Computed values

Task: estimate the G₀W₀@r²SCAN + r²SCAN relaxation energies result for a substitutional lead impurity at the gallium site in β-Ga2O3 (space group C2/m, no. 12) (4i site, CN = 6 (O), mean d = 2.00 Å) (remark: spin-orbit coupling matters here, and is left out; a charge may not be stable; the host's gap may be too narrow; not converged with the cell's size; not checked against measurements).
Answer: (+/0) thermodynamic transition level above the valence band edge 3.73 eV and acceptor ionization energy (0/-) 3.60 eV

Task: estimate the B3LYP-D4/C-PCM result for the sixth transition state in the aqueous cleavage of the Si-N bond of Si(NH2)2F-NHSiH3 (a cluster model of silicon nitride) by H3PO4 (1 further explicit water, etchant at 1 mol/L, associative path; at this point: Si-N breaks).
Answer: interatomic distance r(Si-N) for the bond to the departing group 3.070 Å and imaginary-mode frequency νi (magnitude) 61 cm-1

Q: What does r2SCAN give for an O atom (bonded to 1 In and 2 Ga; 2.71 Å from the defect) at interstitial H (charge -1; as H on metal; nearest metals Ga at 1.6 Å, Zn at 2.5 Å, Ga at 2.7 Å, In at 2.9 Å and In at 3.3 Å) in In-Ga-Zn oxide (amorphous, 1:4:1 metal atomic ratio) (remark: not checked against measurements; a learned potential made the glass; usually not the lowest form at this charge; without the cell's charged background, about 0.2 eV higher per unit of positive charge; with the core hole its sign may differ)?
A: The O 1s binding energy shift without final-state effects, relative to the O average in the defect-free film is -0.32 eV and the initial-state O 1s core-level binding energy shift relative to the same atom in the defect-free structure is -0.48 eV.

Task: estimate the scalar-relativistic r²SCAN result for a neutral Ir atom interacting with a neutral Pt atom in vacuum (lowest-energy electronic state found).
Answer: HOMO level at 0.45 Å separation -3.49 eV, HOMO level at 0.5 Å separation -4.00 eV, HOMO level at 0.6 Å separation -4.65 eV, HOMO level at 0.7 Å separation -4.96 eV, HOMO level at 0.8 Å separation -5.24 eV and HOMO level at 0.9 Å separation -5.30 eV

Task: estimate the HSE06 result for Ca migration by the interstitial mechanism in wurtzite GaN (space group P63mc) (path: the lowest for long-range travel within one plane, charge +2) (remark: not checked against measurements).
Answer: lowest eigenvalue of the saddle-point elastic dipole tensor relative to the orientation-averaged ground state (positive for lattice expansion) -6.6 eV, ΔP2 (ΔP1 ≤ ΔP2 ≤ ΔP3), principal values of the saddle-point elastic dipole minus the orientation-averaged ground-state dipole, positive = expansive -6.4 eV and largest eigenvalue of ΔPij = Pij(saddle) − ⟨Pij(ground state)⟩ averaged over orientations (positive for lattice expansion) 20.2 eV

Q: What does CCSD(T)//ωB97X-D3(BJ) give for the gas-phase EI fragmentation pathway IO2 + e⁻ → IO + O⁺ + 2e⁻ (remark: not checked against measurements)?
A: The thermodynamic threshold energy at 0 K is 16.03 eV.

Q: What does a collision-limit estimate on CCSD(T)//PBE0-D3(BJ) give for the gas-phase reaction AsH3 → AsH2 + H (remark: not checked against measurements)?
A: The log10 k∞ (s⁻¹), upper bound, 200 °C is -17.4, the log10 k∞ (s⁻¹), upper bound, 300 °C is -11.4 and the log10 k∞ (s⁻¹), upper bound, 400 °C is -7.2.

Task: estimate the PBEsol result for the Σ21 (111) twist grain boundary in fcc Al (remark: the same calculation in r2SCAN missed its lab check).
Answer: grain boundary energy 0.255 J/m^2

Task: estimate the rev-vdW-DF2//r²SCAN+rVV10 result for the reaction Sb (second layer) + Si (top layer) → Sb (top layer) + Si (second layer) (direct exchange between the top two layers; the two bonded atoms swap places directly, with no adatom or vacancy to help) on biaxially strained (+3.0%) clean Si(001)-(2×1) (periodic surface cell, 2.51 nm²) (remark: not checked against measurements; a bare dimer is flat rather than buckled in some state; its electronic state is in doubt; on this stretched face a flat dimer may be lower).
Answer: Ea 0.81 eV and energy barrier of the reverse step 1.61 eV

Q: What does r²SCAN+SOC + Boltzmann transport give for alpha-W?
A: The electron mean free path λ at 295 K, from the ρλ product and the phonon-limited resistivity is 19.1 nm and the electronic mean free path at 295 K, weighted by contribution to the current is 21.2 nm.

Q: What does LAK on r²SCAN geometries give for a Ga atom (bonded to 4 O; 3.88 Å from the defect) at an O vacancy (charge 0; the missing O was bonded to 2 Ga and 2 Zn; nearest metals Ga at 1.2 Å, Zn at 1.8 Å, Zn at 1.9 Å, Ga at 2.6 Å and Ga at 2.9 Å) in low-density amorphous InGaZnO4 (5.53 g/cm³) (remark: such values missed their lab check; a learned potential made the glass)?
A: The quadrupole interaction constant C_Q of the ⁷¹Ga nucleus is -7.5 MHz.

Q: What does CCSD(T)//ωB97X-D3(BJ) give for homolytic cleavage of the Mo–F bond in gaseous MoF (remark: not checked against measurements)?
A: The D_0 is 4.77 eV.

Task: estimate the RPBE//rev-vdW-DF2 result for dissociation of adsorbed SiHCl3 into SiCl3* and H* on Si-terminated NiSi2(111) (remark: not checked against measurements).
Answer: reaction energy with each species adsorbed separately -0.62 eV

Task: estimate the rev-vdW-DF2 result for the SnCl4/RuAl(110) adsorption system with a bare substrate (adsorbed without dissociation, 1.00/nm²) (remark: partly dissociated, with a bond stretched by over 18%; at best metastable, as a reacted form is lower in r2SCAN+rVV10).
Answer: d_min(Sn_ads-Ru_surf) 2.56 Å

Q: What does HSE06 on r²SCAN geometries give for an O atom (bonded to 4 Zn; 2.68 Å from the defect) at an O vacancy holding two H (charge 0; as two H on metals; the missing O was bonded to 1 In and 3 Zn; nearest metals Zn at 2.0 Å, Zn at 2.1 Å, In at 2.4 Å, Zn at 2.6 Å and Zn at 2.6 Å) in amorphous In-Zn oxide (In:Zn = 1:5) (remark: such values missed their lab check; a learned potential made the glass)?
A: The ¹⁷O C_Q is 2.13 MHz.

Task: estimate the HSE06 on r²SCAN geometries result for F-43m SiGe containing 7.3×10²⁰ cm⁻³ of P_Ge defects (3.12% of Ge sites) (ordered alloy, neutral dopants in a periodic supercell, undoped r2SCAN lattice parameters, without SOC) (remark: this method missed its lab check).
Answer: theoretical band gap change of the undoped host at the same electron concentration in a jellium background -0.026 eV, m*_opt (undoped host + jellium, same electron concentration) 0.358 m_0 and unscreened plasma frequency of the undoped host with the same number of electrons in a jellium background 1.68 eV